Simulation summary

Crystal  Case  Functional  Remark  Result
the gas-phase oxidative addition Rh(acac)(CO) + SiH2Cl2 → Rh(SiH2Cl)(acac)Cl(CO)  acac: acetylacetonate  r²SCAN-D4//ωB97X-D3(BJ)  the same calculation in ωB97M-V missed its lab check on activation energies  TS enthalpy at 298 K relative to separated reactants (singlet pathway, step 2 of 2) -105.5 kJ/mol
CO on clean Al(111)  adsorbed without dissociation, 0.91/nm²  r²SCAN+rVV10  -  shortest C-Al bond length between adsorbate and surface 2.01 Å; largest Δr(C–O) upon adsorption 0.017 Å